DFT results

Q: What does r²SCAN with spin-orbit coupling give for chalcopyrite cadmium silicon arsenide?
A: The energy separation between the valence-band maximum and the split-off band in r2SCAN is 0.294 eV, the r²SCAN spin-splitting energy ΔE at the VBM is 10 meV, the linear-in-k spin-splitting parameter of the valence band edge from r²SCAN is 0.34 eV Å, the r2SCAN Rashba fraction of the VBM spin texture is 0.00 % and the r2SCAN share of the spin texture along one axis near the VBM is 50 %.